[rev-vdW-DF2//r2SCAN+rVV10] amorphous SiO2 with 1.4 free OH per nm², etch step (*O)3Si(OH) + HF(g) + H2O(g) → (*O)3SiF + H2O(g) + H2O(g) (HF replacing OH, with H2O as the proton's relay), at the Si that starts bonded to O at 1.62, O at 1.64, O at 1.64 and O at 1.66 Å, whose 1.62 Å bond breaks, 1.45 nm² cell (remark: not checked against measurements; a lower adsorbed state, with the proton already passed, may exist; one patch of a glass that a learned potential made; one site of one small amorphous model; the surface is metastable, as it has a lower form): pre-reaction coadsorption energy of the two molecules (negative values indicate binding) = -1.07 eV